First-principles data

Compound  Case  Method  Remark  Result
gaseous ZrMeF⁻  doublet, anion of: fluoro(methyl)zirconium  r2SCAN-D4//ωB97X-D3(BJ)  -  electronic energy difference E(quartet) − E(doublet) 0.22 eV
the reaction O2* → 2 O* on Rh(111) precovered with 1.9 acac per nm²  1.57 nm² cell, acac: acetylacetonate  harmonic transition-state theory on rev-vdW-DF2  this method missed its lab check on clean surfaces' barriers; any barrier to entering the layer is left out  log₁₀ of the reaction probability per gas-surface collision at 300 °C, without blocking by the layer 0.0
nitrided SiO2 layer on the basal faces of 4H-SiC  Si atom (bonded to 1 H at 1.75 Å and 3 C at 1.82 to 1.86 Å; bonded to the added H; 6.0 Å into the 4H-SiC from the interface at the Si face (0001) of 4H-SiC) at interstitial H (charge +1; 4.5 Å into the 4H-SiC from the interface at the Si face (0001) of 4H-SiC) in a stack  r2SCAN ΔSCF on HSE06 geometries  atoms' shifts narrowly missed their lab check; one small model of the interface; the frozen core made Si's shifts 12% too large in test molecules  Si 2p CLS vs. the mean BE inside defect-free 4H-SiC 1.11 eV
wurtzite AlN with Y on 25% of the cation sites, with the dopants confined to every second basal plane  stress-free, Al36Y12N48 cell  r2SCAN+rVV10  not checked against measurements  lattice parameter a 3.279 Å; lattice parameter c 5.190 Å